F⁺ fragment ion production via e⁻ + Ta(SiH3)F4 → Ta(SiH3)F3 + F⁺ + 2e⁻ in the gas phase | ωB97M-V//ωB97X-D3(BJ) (remark: not checked against measurements) | thermochemical threshold energy at 0 K: 23.38 eV
AgCl⁻ formation from gaseous AgCl(PH3) by electron-induced dipolar dissociation with loss of PH3⁺ | PBE0-D3(BJ)//ωB97X-D3(BJ) (remark: not checked against measurements) | thermochemical threshold energy at 0 K: 9.54 eV
gas-phase dissociative electron attachment e⁻ + Zn(SMe)2 → Zn(SMe) + SMe⁻ | ωB97M-V//ωB97X-D3(BJ) (remark: not checked against measurements) | thermochemical threshold energy at 0 K: 1.49 eV
the gas-phase dissociative ionization e⁻ + MoCl(CO) → Mo(CO) + Cl⁺ + 2 e⁻ | B2GP-PLYP-D3(BJ)//ωB97X-D3(BJ) (remark: not checked against measurements) | thermochemical threshold energy at 0 K: 17.77 eV
FeCl2(CO)3⁻ formation from gaseous FeCl2(CO)4 by electron-induced dipolar dissociation with loss of CO⁺ | ωB97M-V//ωB97X-D3(BJ) (remark: not checked against measurements) | thermochemical threshold energy at 0 K: 12.28 eV
the gas-phase dissociative ionization e⁻ + ZrClI → ZrCl⁺ + I + 2 e⁻ | r²SCAN-D4//ωB97X-D3(BJ) (remark: not checked against measurements) | thermochemical threshold energy at 0 K: 10.49 eV
reaction H2SO4(g) + e⁻ → SO2(OH)(g) + OH⁻(g), parent molecule: sulfuric acid | B2GP-PLYP-D3(BJ)//ωB97X-D3(BJ) (remark: not checked against measurements) | thermochemical threshold energy at 0 K: 2.01 eV
gas-phase electron-impact dissociative ionization e + BH2(NH2) → BH2⁺ + NH2 + 2e | B2GP-PLYP-D3(BJ)//ωB97X-D3(BJ) (remark: not checked against measurements) | thermochemical threshold energy at 0 K: 14.17 eV
dissociative ionization of gaseous CH2(SiH3)2 by electron impact to give rearranged SiH3CHSiH3⁺, neutral H and 2 outgoing electrons, parent molecule: 1,3-disilapropane | CCSD(T)//ωB97X-D3(BJ) (remark: not checked against measurements) | thermochemical threshold energy at 0 K: 10.56 eV
gas-phase ion-pair formation e⁻ + InMe2(OMe) → InMe(OMe)⁺ + CH3⁻ + e⁻ | r²SCAN-D4//ωB97X-D3(BJ) (remark: not checked against measurements) | thermochemical threshold energy at 0 K: 9.13 eV
gas-phase negative ion formation via e⁻ + TiCl3(NH2) → TiCl2(NH2)⁻ + Cl | r²SCAN-D4//ωB97X-D3(BJ) (remark: not checked against measurements) | thermochemical threshold energy at 0 K: 3.19 eV
the gas-phase ion-pair formation e⁻ + GaCl2Br → GaClBr⁺ + Cl⁻ + e⁻ | B2GP-PLYP-D3(BJ)//ωB97X-D3(BJ) (remark: not checked against measurements) | thermochemical threshold energy at 0 K: 8.48 eV
dissociative electron capture by gaseous CClBr2 to give CClBr + Br⁻ | PBE0-D3(BJ)//ωB97X-D3(BJ) (remark: not checked against measurements) | thermochemical threshold energy at 0 K: -0.77 eV
gas-phase dissociative ionization e⁻ + AlMe2I → AlMeI + CH3⁺ + 2 e⁻ | r²SCAN-D4//ωB97X-D3(BJ) (remark: not checked against measurements) | thermochemical threshold energy at 0 K: 13.35 eV
the gas-phase dissociative electron attachment e⁻ + Si(CH2SiMe3)Cl3 → Si(CH2SiMe3)Cl2⁻ + Cl | B2GP-PLYP-D3(BJ)//ωB97X-D3(BJ) (remark: not checked against measurements) | thermochemical threshold energy at 0 K: 2.56 eV
the gas-phase dissociative ionization e⁻ + TaCl4(O2CH) → TaCl4⁺ + O2CH + 2 e⁻ | PBE0-D3(BJ)//ωB97X-D3(BJ) (remark: not checked against measurements) | thermochemical threshold energy at 0 K: 11.19 eV
the gas-phase dissociative ionization e⁻ + GaCl2(NEtMe) → GaCl(NEtMe)⁺ + Cl + 2 e⁻ | PBE0-D3(BJ)//ωB97X-D3(BJ) (remark: not checked against measurements) | thermochemical threshold energy at 0 K: 11.21 eV
dissociative electron attachment to gas-phase Si(NCO) giving Si⁻ + NCO | B2GP-PLYP-D3(BJ)//ωB97X-D3(BJ) (remark: not checked against measurements) | thermochemical threshold energy at 0 K: 3.51 eV
dissociative ionization of gas-phase RuOI2 by electron impact to give RuOI⁺ + I + 2e⁻ | r²SCAN-D4//ωB97X-D3(BJ) (remark: not checked against measurements; a ground state's spin is unsure) | thermochemical threshold energy at 0 K: 11.45 eV
gas-phase ion-pair formation e⁻ + GeH2(tBu) → GeH2⁻ + tBu⁺ + e⁻ | r²SCAN-D4//ωB97X-D3(BJ) (remark: not checked against measurements) | thermochemical threshold energy at 0 K: 7.25 eV
the gas-phase dissociative ionization e⁻ + OsO2Cl → OsO2 + Cl⁺ + 2 e⁻ | ωB97M-V//ωB97X-D3(BJ) (remark: not checked against measurements) | thermochemical threshold energy at 0 K: 17.07 eV
gas-phase dissociative electron attachment e⁻ + AlMe2(iBu) → AlMe(iBu) + CH3⁻ | ωB97M-V//ωB97X-D3(BJ) (remark: not checked against measurements) | thermochemical threshold energy at 0 K: 3.59 eV
gas-phase ion-pair formation e⁻ + Al(CH2SiMe3)Cl2 → AlCl2⁻ + CH2SiMe3⁺ (rearranged) + e⁻ | PBE0-D3(BJ)//ωB97X-D3(BJ) (remark: not checked against measurements) | thermochemical threshold energy at 0 K: 7.70 eV
gas-phase dissociative ionization e⁻ + GeMe3(tBu) → GeMe2(tBu)⁺ + CH3 + 2 e⁻ | r²SCAN-D4//ωB97X-D3(BJ) (remark: not checked against measurements) | thermochemical threshold energy at 0 K: 9.34 eV